surface reaction CH3CH2CH3_ads → CH3CHCH3_ads + H_ads on CoSi(100), Co/Si termination by r²SCAN+rVV10//rev-vdW-DF2 (remark: the same calculation in rev-vdW-DF2 missed its lab check; the slab's lower magnetic state isn't used) -> activation barrier from the adsorbed reactant 0.68 eV, energy of the transition state relative to the gas-phase reactant 0.15 eV